Calculated properties

MgC2 (P42/mnm), +1.5% biaxial strain in the (100) plane | HLE17 (remark: doubtful) | hole effective mass (harmonic mean over directions) 2.664 m0